DFT results

When MoCrMnGa (F-43m, cubic) is calculated with r2SCAN meta-GGA, the absorption cross section per particle volume (C_abs/V) for a small sphere immersed in water, 400 to 700 nm is 9.5 μm²/μm³ and the absorption cross section per particle volume (C_abs/V) for a small sphere immersed in water, 700 to 1350 nm is 3.9 μm²/μm³.
When PaBe13 (Fm-3c, cubic) is calculated with r2SCAN meta-GGA, the absorption cross section per particle volume (C_abs/V) for a small sphere immersed in water, 400 to 700 nm is 11 μm²/μm³ and the absorption cross section per particle volume (C_abs/V) for a small sphere immersed in water, 700 to 1350 nm is 6.2 μm²/μm³.
When Y4AgAu2 (R-3m, rhombohedral) is calculated with r2SCAN meta-GGA, the absorption cross section per particle volume (C_abs/V) for a small sphere immersed in water, 400 to 700 nm is 33 μm²/μm³ and the absorption cross section per particle volume (C_abs/V) for a small sphere immersed in water, 700 to 1350 nm is 6.8 μm²/μm³.
We ran r2SCAN meta-GGA on Ag6Au5In (Immm, orthorhombic) and found that its absorption cross section per particle volume (C_abs/V) for a small sphere immersed in water, 400 to 700 nm is 32 μm²/μm³ and its absorption cross section per particle volume (C_abs/V) for a small sphere immersed in water, 700 to 1350 nm is 1.2 μm²/μm³.
When NiPdS2 (P-4m2, tetragonal) is calculated with r2SCAN meta-GGA, the absorption cross section per particle volume (C_abs/V) for a small sphere immersed in water, 400 to 700 nm is 13 μm²/μm³ and the absorption cross section per particle volume (C_abs/V) for a small sphere immersed in water, 700 to 1350 nm is 2.2 μm²/μm³.
We ran r2SCAN meta-GGA on Sc2MgAg6 (C2/m, monoclinic) and found that its absorption cross section per particle volume (C_abs/V) for a small sphere immersed in water, 400 to 700 nm is 20 μm²/μm³ and its absorption cross section per particle volume (C_abs/V) for a small sphere immersed in water, 700 to 1350 nm is 7.6 μm²/μm³.
When TaNb2As (I-4) is calculated with r2SCAN meta-GGA, the absorption cross section per particle volume (C_abs/V) for a small sphere immersed in water, 400 to 700 nm is 12 μm²/μm³ and the absorption cross section per particle volume (C_abs/V) for a small sphere immersed in water, 700 to 1350 nm is 3.8 μm²/μm³.
We ran r2SCAN meta-GGA on BaYAg2 (P4/mmm, tetragonal) and found that its absorption cross section per particle volume (C_abs/V) for a small sphere immersed in water, 400 to 700 nm is 23 μm²/μm³ and its absorption cross section per particle volume (C_abs/V) for a small sphere immersed in water, 700 to 1350 nm is 14 μm²/μm³.